DFT-PBEsol gives the band of the symmetric Si-C stretch of CH3 bonded to Si (mixed with the Si-N stretch of N bonded to two C and Si; one mode per cell) at the reacting site after the step O-H* + SiMe2(NMe2)2 → O-SiMe2(NMe2)* + HNMe2 on Q³ α-cristobalite SiO₂(101) surface (4.9 SiOH nm⁻²) (lateral cell size 1.6 nm²) (remark: not checked against measurements; the product may have lower forms; less sure, as it couples to atoms that were held; rough, from few k-points) an infrared intensity (per cell, summed over both in-plane directions) of 36 km/mol.
r²SCAN+rVV10 gives the band of the N-H stretch of hydrogen-bonded NH bonded to two Si (the higher in wavenumber of 2 such; one mode per cell) at the reacting site before the step N-H* + N-Hf(NH2)3* → (N)2Hf(NH2)2* + NH3 (earlier: HfCl4 binds at N-H and loses Cl as HCl, then NH3 replaces the grafted group's Cl with NH2, releasing HCl (three times)) on (0001) face of beta-Si₃N₄ carrying 6.0 NH₂ sites and 6.0 NH sites per nm² (lateral cell size 1.5 nm²) (remark: not checked against measurements) an infrared intensity (per cell, field normal to the surface) of 20 km/mol.